First-principles data

## tetragonal V2O2Te in I41md, under an applied pressure of 5 GPa
DFT-PBEsol results
density of states within about 0.2 eV of the Fermi energy: 0.779 states/eV per atom
electron spin polarization in an energy window around EF: 0.89 %
maximum site-projected spin moment: 0.288 Bohr magnetons

## orthorhombic GeSe, -1.5% uniaxial strain parallel to [001]
MS2 results
electron band mass: 0.23 m₀

## monoclinic Sc2Nb2AuCu in Cm, +0.75% isotropic strain within the (001) plane
DFT-PBEsol results
remark: doubtful: the average over energy may be far from the value at the Fermi level itself, and can even change the other way
density of states within about 0.2 eV of the Fermi energy: 0.651 states/eV per atom

## orthorhombic BAl3As4 in Amm2, +1.5% isotropic strain within the (100) plane
DFT-PBEsol results
remark: doubtful: the gap is so narrow that the bands may be inverted
directionally averaged hole effective mass (harmonic mean): 0.154 m₀

## Sc2Ge2S5 in P-3m1
LDA (VWN) results
calculated E_gap: 0.86 eV

## orthorhombic Ge3SiO8 in Pmmm
MACE-MPA-0 (machine-learned potential) results
cell volume per atom: 9.3 Å^3/atom

## orthorhombic CaCo2O4 in Pmmn
DFT (LDA) results
remark: doubtful
directionally averaged hole effective mass (harmonic mean): 5.245 m₀

## trigonal Ga3As2Sb in P3m1
PET-MAD-S 1.6 (machine-learned potential) results
cell volume per atom: 24.8 Å^3/atom